Computed values

Calculations on Cd replacing Hg in Cu₂HgSiSeTe₃ (Cm, no. 8) (on 1 of 4 sublattice sites) with HISS+SOC yield a calculated width of the largest electronic gap close to E_F of 1.023 eV and a calculated energy gap between occupied and unoccupied states of 1.023 eV. With DFT (r2SCAN), we obtain for Au₃Cu₇ (C2/m, no. 12) a shortest nearest-neighbor distance of 2.602 angstrom. With r²SCAN+D3(BJ), we obtain for a 2D slab of NbSe₅ (Cmcm, no. 63) (1-layer slab) a mean NN distance of 2.509 angstrom, a vertical distance between the top and bottom atoms of 4.799 angstrom, an a of 3.515 angstrom and a lattice parameter b of 12.50 angstrom. With vdW-DF2, we obtain for a neutral Te vacancy (site 1 of 3) in Cd6STe5 (C222) (24-atom cell, from the pure elements) (remark: doubtful: it includes the strain energy of another functional's geometry) a ΔE_f of 1.4 eV. With hybrid DFT (HSE06), we obtain for a (100) slab of LaPtRhGe₂ (roughly 8 angstroms thick, using the ordered phase's crystallographic axes, outermost platinum atoms replaced by nickel) a calculated E_g of 0.0 eV. With GW (G₀W₀@r²SCAN), we obtain for Sr₂Zr₃O₈ (C2/m, no. 12) a calculated width of the largest electronic gap close to E_F of 5.935 eV and a calculated energy gap between occupied and unoccupied states of 5.935 eV. With hybrid DFT (HSE06), we obtain for Ba2NiN2 (I4/mmm) a mean atomic volume of 21 Å^3/atom. With SOGGA, we obtain for ordered TaPtSi₀.₅Ge₀.₅ (Pm, no. 6) a mean atomic volume of 15 Å^3/atom. With DFT (r2SCAN), we obtain for ordered SrPd₂In₀.₂₅Ga₀.₇₅ (Fmm2, no. 42) an average bond length from Ga to its 6 closest atoms of 2.579 angstrom. With hybrid DFT (HSE06), we obtain for a neutral S vacancy (site 1 of 4) in Zr2NbMoS8 (Imm2) (24-atom cell, from the pure elements) (remark: doubtful: it includes the strain energy of another functional's geometry) a ΔE_f of 2.6 eV. With mBEEF, we obtain for Zn replacing Cu in stannite Cu₂HgSnTe₄ (on 1 of 8 sublattice sites) a calculated energy gap between occupied and unoccupied states of 0.000 eV. With hybrid DFT (HSE06), we obtain for CoPd4 (C2/m) a calculated E_g of 0.0 eV. With DFT-PBEsol, we obtain for Ca₄Mg₂As₂BiSb (Cm, no. 8) a formation energy from the elements of -0.9 eV/atom. Calculations on a 2D slab of ZrV₂Te₆ (C2/m, no. 12) (thickness of 2 layers) with r²SCAN+D3(BJ) yield a mean NN distance of 2.731 angstrom, a vertical distance between the top and bottom atoms of 10.36 angstrom and an average layer-to-layer distance of 6.727 angstrom. Calculations on a neutral Al vacancy defect (site 2 of 3) in In₃GaAl₃N₇ (R3m, no. 160) (42 atoms per supercell, pure elements as reference) with DFT (r2SCAN) yield a ΔE_f of 8.2 eV. Calculations on the (100) surface of FeCo8 (I4/mmm) (3.7 Å film) with hybrid DFT (HSE06) (remark: doubtful: the run may have ended in a false, metastable or unconverged electronic or spin state) yield an electron work function of 4.1 eV.